crystal & symmetry & case & functional & remark & result \\
\hline
HfW$_{3}$Ge$_{2}$Si$_{6}$ & #8 & - & PET-MAD-S 1.6 (machine-learned potential) & without LO-TO splitting & ω$_{max}$(Γ) 389 cm⁻¹ \\
NbW3C2N2 & Pmm2 & +2% biaxial strain in the (001) plane & MS2 & - & theoretical bandgap energy 0.0 eV \\
ordered AlTe$_{0.25}$Se$_{0.5}$S$_{0.25}$ & #156 & sheared by +2.25% between the [1$\bar{1}$00] and [11$\bar{2}$0] axes & GW (G0W0@PBE) & - & theoretical min. direct gap 2.253 eV \\
Hf$_{2}$S$_{3}$O & #4 & (100) biaxial strain, ε$_{∥}$ = -2.4%, ε$_{⊥}$ = 0 & PET-MAD-S 1.6 (machine-learned potential) & - & energy relative to the unstrained structure 16.78 meV per atom; mean in-plane stress (negative in compression) -6.274 GPa \\
A15 Ta$_{3}$Sb & - & - & GGA-PBEsol & doubtful & density of states N(E) averaged over approximately E$_{F}$ ± 0.2 eV 0.369 states/eV per atom \\
TaNbV2O10 & Pm & +1.2% biaxial strain in the (100) plane & GGA-PBEsol & - & energy relative to the unstrained structure 3.921 meV per atom; mean in-plane stress (negative in compression) 3.948 GPa \\
Sr2GaTaO6 & P4/mcc & - & SevenNet-l3i5 (machine-learned potential) & - & ΔE$_{f}$ -2.7 eV atom⁻¹ \\
SmLaRh$_{2}$Ni$_{2}$ & #44 & - & PBE+U & - & density of states N(E) averaged over approximately E$_{F}$ ± 0.2 eV 0.610 states/eV per atom; spin polarization ratio near the Fermi energy 14.28 %; maximum site-projected spin moment 5.797 Bohr magnetons \\